DFT results

Compound, Space group, Case, Functional, Remark, Result
Fe2Co9Pd, P3m1, -1% uniaxial strain along [0001], PBEsol, -, volume 10.9 Å³ per atom
CoNi12Cu3, P4/mmm, -, vdW-DF2, -, net magnetic moment 0.50 μB per atom
C6Al2Cl10N2S4, P-1, pressurized to 2 GPa, r2SCAN+D3(BJ), without LO-TO splitting, highest zone-center phonon frequency 1552 cm⁻¹
Mo4S2Te3Se3, Pm, -, r2SCAN-L, doubtful: it includes the strain energy of another functional's geometry, formation energy -0.59 eV per atom
Mg2CoSn, P63/mmc, +0.5% biaxial strain in the (0001) plane, r2SCAN, -, volume 18.1 Å³ per atom
TlSnSbBr6, P312, -3.6% (0001) biaxial strain, DD-r2SCANH, -, calculated smallest direct gap 3.275 eV
TiNbSn2As2, P4mm, -, BEEF-vdW, -, volume 20.4 Å³ per atom
ZrTeS2, Pm, +2% (001) biaxial strain, r2SCAN+D3(BJ), -, volume 24.6 Å³ per atom
Pb2STe, R3m, ordered R3m structure with 38% unlike-atom pairs, HSE06, -, volume 30.3 Å³ per atom
Co3Cu2AgSb6, R-3, at the lattice parameters of Co3AgPd2Sb6, HSE06, -, calculated band gap 0.00 eV
Hf2Ir2Co2GaAl, P-4m2, -1.6% (001) biaxial strain, PBEsol, -, volume 14.3 Å³ per atom
Sc6TeSe, Amm2, +1% (001) biaxial strain, LDA, -, calculated band gap 0.00 eV